Computed values

| Formula | Symmetry | Case | Theory | Remark | Substitution energy [eV] |
|---|---|---|---|---|---|
| SnGe4SiN8 | I-4 | In substituting for Ge, 1 in 8 | SevenNet-l3i5 (machine-learned potential) | - | 1.9 |
| MgBeSe2 | Cm | As substituting for Se (next to 1 Be), 1 in 24 | r2SCAN+D3(BJ)-ATM | doubtful: it includes the strain energy of another functional's geometry | 2.7 |
| A15 V₃As | Pm-3n | substitutional Ti on the vanadium site, 1 of 24 replaced | PET-OMat-S (machine-learned potential) | - | 0.0 |
| Mg₅CaAs₄ | P-3m1 | substitutional In on the Mg site (site 1 of 3), 1 of 35 replaced | DFT (PBEsol) | - | 1.5 |